[r2SCAN] KTlF2 (space group No. 99): net spin moment = 0.0 Bohr magnetons per atom
[optB86b-vdW] tungsten dioxydiiodide (space group No. 139): net spin moment = 0.0 Bohr magnetons per atom
[r2SCAN] ScRh3Ir2 (space group P-3m1): net spin moment = 0.0 Bohr magnetons per atom
[r2SCAN] Li2MgPb (space group F-43m): net spin moment = 0.0 Bohr magnetons per atom